According to r2SCAN+rVV10, Rb16Th8Se25 (space group P1) has an elastic shear modulus of 14 GPa and a modulus of elasticity in tension of 37 GPa.